Pd₃Se(110) surface in Cmcm, no. 63, film thickness 13.6 Å; BLYP (remark: doubtful: it includes the strain energy of another functional's geometry); surface energy σ: 0.6 J m⁻²
Rb₂NaMnO₄(010) surface in P2₁/m, no. 11, film thickness 5.9 Å; r2SCAN; surface energy σ: 0.4 J m⁻²
Cd₂HgO₃(112̄0) surface in R3̄m, no. 166, film thickness 3.4 Å; PBEsol; surface energy σ: 0.5 J m⁻²
Ba₂MgAu(112̄0) surface in R3m, no. 160, film thickness 4.7 Å; HISS (remark: doubtful: it includes the strain energy of another functional's geometry); surface energy σ: 0.4 J m⁻²
Ra₂GeO₄(001) surface in I4/mmm, no. 139, film thickness 20.0 Å; PET-MAD-S 1.6 (machine-learned potential); surface energy σ: 0.3 J m⁻²
Ga3Al2As5 in I-4m2, (100) surface, 8.0 Å film; LDA (remark: doubtful: it includes the strain energy of another functional's geometry); surface energy σ: 0.9 J m⁻²
SrPdF₆(112̄0) surface in R3̄m, no. 166, film thickness 3.6 Å; r2SCAN; surface energy σ: 0.3 J m⁻²
CaNi₂In₂(100) surface in I4/mmm, no. 139, film thickness 8.6 Å; SevenNet-l3i5 (machine-learned potential); surface energy σ: 0.6 J m⁻²